## orthorhombic AlN3ScY (Imm2), uniaxially strained by -1.2% along [001]
DFT (PBEsol) results
a-axis length: 3.147 Å
b-axis length: 4.647 Å
unit cell dimension c: 9.328 Å
theoretical density: 4.939 g cm⁻³
nearest-neighbor distance averaged over all atoms: 2.146 Å
shortest center-to-vertex distance in the Y coordination polyhedron: 2.288 Å

## orthorhombic Mo3ReS8 (Imm2)
rev-vdW-DF2 results
atomic volume: 18 A^3/atom

## monoclinic As3Cl3P2Ti2 (Cm)
PBE+D3(BJ) results
atomic volume: 21 A^3/atom

## brookite TiO2 (Pbca), -1% uniaxial strain along [010]
DFT (PBE) results
E_strained − E_unstrained: 0.663 meV per atom
uniaxial stress (tension positive): -1.762 GPa

## Sn2Ge3Si7 (Cm), +3% uniaxial strain along [001]
LAK results
near-Fermi-level density of states (DOS, window half-width ≈ 0.4 eV): 0.158 states/eV per atom

## monoclinic ordered In0.25Ga0.75P0.75As0.25 (Cm), under biaxial strain of -2% in the (001) plane
DFT-LDA results
directional harmonic mean hole mass ⟨1/mh*⟩⁻¹: 0.142 m_0

## hexagonal GeHfPt (P-62m), under 2 GPa pressure
LAK results
near-Fermi-level density of states (DOS, window half-width ≈ 0.2 eV): 0.285 states/eV per atom

## hexagonal AlB2N2P (P-6m2), under 2 GPa pressure
PET-OMat-S+D3(BJ) (machine-learned potential) results
atomic volume: 12 A^3/atom